rev-vdW-DF2//r2SCAN+rVV10 run on a-Ta2O5 (4.7 OH/nm²), reaction O-H* + MoCl5 → O-MoCl4* + HCl at a full inhibitor layer of butylphosphonic acid (bound by BuPO3H2 + OH* → PC4H10O3* + H2O; 4.7 per nm²), less one molecule per cell,, 1.27 nm² cell (remark: not checked against measurements; from a constrained structure, not a true saddle; one patch of a glass that a learned potential made; the reference layer relaxed to a lower form; the slab has a lower form) finished: ETS relative to the separated reactants = 1.39 eV, surface reaction barrier starting from the adsorbed state = 2.32 eV, transition-state energy difference between the inhibited and uninhibited surfaces (inhibited − uninhibited, each at its best site) = 3.33 eV
LAK on r2SCAN geometries run on amorphous phase of In-Ga-Zn-O with 1:3:2 cation stoichiometry, Ga atom (bonded to 4 O; 2.51 Å from the defect) at interstitial H (charge -1; as a hydroxyl; nearest metals Ga at 2.4 Å, Ga at 2.5 Å, Ga at 2.5 Å, Ga at 2.7 Å and In at 3.3 Å) (remark: such values missed their lab check; a learned potential made the glass; it may ionize in a larger cell; metals trap two of the electrons, and in HSE06 such forms are almost never as stable as charge +1) finished: nuclear quadrupole coupling constant C_Q of ⁷¹Ga = -32.7 MHz
HSE06 run on 3C-SiC in F-43m, Cr_{Si} center, charge +2 (remark: from a small supercell, whose images affect the defect strongly) finished: separation between the chromium atom and each of its 4 nearest carbon atoms = 1.84 Å, Cr–C stretching force constant for the 4 nearest C neighbors = 13.3 eV/Å²
r2SCAN with spin–orbit coupling run on Ni3Sn in Pmmn, with the a axis shorter than b (remark: not checked against measurements) finished: Fermi surface area (both spin channels included) = 29.8 Å⁻², average Fermi velocity = 4.23 ×10⁵ m/s, g(EF), electronic density of states per atom at the Fermi level = 0.576 states/(eV atom)
r2SCAN run on asymmetric 50.1° grain boundary (2 -3 0)/(-2 8 -7) (Σ39) in L12 Al3Sc finished: excess volume per unit area = 0.43 Å, shortest Al-Al contact = 2.48 Å, minimum Al-Sc internuclear distance = 2.75 Å, shortest Sc-Sc contact = 3.01 Å
DLPNO-CCSD(T)/CBS//B3LYP-D4 plus ωB97M-V/SMD solvation with no outer waters and a literature proton hydration energy run on ionization of [Zr(HPO4)(OH)2(H2O)3] in water to its conjugate base [Zr(HPO4)(OH)3(H2O)2]⁻ and H⁺, ligand, in any protonation state: phosphate (remark: the same calculation in ωB97M-V/SMD missed its lab check; the method's mean absolute error on like measurements is 4.4 log units) finished: ionisation constant pKa at 25 °C = 5.2
G₀W₀@r2SCAN + r2SCAN relaxation energies run on alpha-Si3N4, Hf_{Si} center, on the 6c site with 4 N neighbours at a mean 1.74 Å (remark: spin-orbit coupling matters here, and is left out; less sure for a partly filled d or f shell; an unsure finite-size correction; the carriers may be the host's own; a charge may not be stable; the host's gap may be too narrow; not converged with the cell's size; not checked against measurements) finished: charge-state transition level (2-/3-) referenced to the VBM = 6.13 eV, charge-state transition level (3-/4-) referenced to the VBM = 6.16 eV
LC-ωPBE-D3(BJ)/SMD//B3LYP-D4 run on aqueous cleavage of the Si-O bond of Si(OSi(OH)3)2F-OSi(OH)3 (a cluster model of SiO2) by H3PO4, 3 further explicit waters, etchant at 1 mol/L, associative path (remark: this method missed its lab check; the change with temperature is unreliable) finished: log10 of the Eyring rate constant per bond (s⁻¹) at 80 °C and 1 M etchant = 1.0, log10 of the Eyring rate constant per bond (s⁻¹) at 160 °C and 1 M etchant = 0.8